DFT results

crystal  case  theory  remark  oxygen-17 quadrupolar coupling C_Q [MHz]
InGaZnO4 quenched into the amorphous state at 3 K ps⁻¹  O atom (bonded to 3 In and 1 Zn; 3.40 Å from the defect) at interstitial H (charge -1; as a hydroxyl; nearest metals Ga at 2.4 Å, Zn at 2.5 Å, Zn at 2.9 Å, Zn at 2.9 Å and Ga at 3.1 Å)  LAK on r²SCAN geometries  such values missed their lab check; a learned potential made the glass; metals trap two of the electrons, and in HSE06 such forms are almost never as stable as charge +1  2.51